Calculated properties

HISS predicts that N_O in a-InGaZnO4 (O position with first-shell In at 2.05, 2.06, 2.12 Å in the undefected host, E_F at the CB minimum, (1/2)N2 and (1/2)O2 as energy references) (remark: a learned potential made the glass; not checked against measurements, and a related check on crystals missed; one site in one model; includes a lasting rearrangement of the glass) has a formation energy in charge state +1 of 6.31 eV.

HSE06 gives oxygen vacancy near the a-HfO2/a-In2O3 interface (layer: amorphous In2O3, distance from interface 1: 1.3 Å, bonded atoms: 1 Hf + 3 In, Fermi level: VBM of a-In2O3, reference: O2 molecules) (remark: one site in one model; not converged with the cell's size; not checked against measurements) a defect formation energy in charge state 0 of 3.65 eV.